Simulation summary

Task: estimate the r2SCAN+U result for tetragonal VMnMgF6 in P4_2nm (remark: without LO-TO splitting).
Answer: highest phonon wavenumber at q = 0 (without LO–TO splitting) 535 cm-1

Q: What does r2SCAN+rVV10 give for rhombohedral SiAsTe3 in R-3 (remark: without LO-TO splitting)?
A: The highest phonon wavenumber at q = 0 (without LO–TO splitting) is 510 cm-1.

Task: estimate the r2SCAN result for Cu7Ag in P4/mmm (remark: without LO-TO splitting).
Answer: highest phonon wavenumber at q = 0 (without LO–TO splitting) 241 cm-1

Task: estimate the r2SCAN result for cubic Zr2Sm2O7 in Fd-3m (remark: without LO-TO splitting).
Answer: highest phonon wavenumber at q = 0 (without LO–TO splitting) 763 cm-1